Calculated properties

monoclinic InGaP2 in Cm by MACE-MPA-0 (machine-learned potential) -> formation energy from the elements -0.30 eV/atom